{"compound": "clean Cu(111) versus NH2-terminated AlN(0001) with one quarter of the top Al atoms carrying NH3 instead", "system": "initial uptake of Hf(NO3)4 with no inhibitor, p_precursor = 10 Pa", "method": "transition-state theory on rev-vdW-DF2//r2SCAN+rVV10 (no better than guessing on published processes)", "remark": "this method missed its lab check on sticking probabilities; first steps on ideal surfaces, not a film's selectivity; this approach missed its lab check on selectivity; uptake on AlN may be too high; uptake on Cu(111) may be too high", "log10 of the uptake rate on Cu(111) over that on AlN (150 °C)": 20.9, "log10 of the uptake rate on Cu(111) over that on AlN (250 °C)": 18.1, "log10 of the uptake rate on Cu(111) over that on AlN (350 °C)": 16.2}